{"compound": "copper(II) oxide", "space_group": "Cmce", "system": "under +1.5% shear between [010] and [100]", "method": "DFT-LDA", "N(E) within ~0.2 eV of EF [states/eV per atom]": 0.829}
{"compound": "B2 yttrium antimonide", "method": "MS-PBEl", "N(E) within ~0.2 eV of EF [states/eV per atom]": 0.845}
{"compound": "hafnium ditelluride", "space_group": "P63mc", "system": "+1.6% isotropic strain within the (0001) plane", "method": "mBEEF", "remark": "doubtful: the gap is so narrow that the bands may be crossed or inverted", "calculated smallest direct gap [eV]": 0.769}
{"compound": "K2PdH6", "space_group": "Fm-3m", "method": "SOGGA", "polycrystalline Poisson's ratio ν (Hill average)": 0.270, "vL (polycrystal) [km/s]": 3.487, "transverse elastic wave velocity in the polycrystal [km/s]": 1.957, "θD^el [K]": 265.7}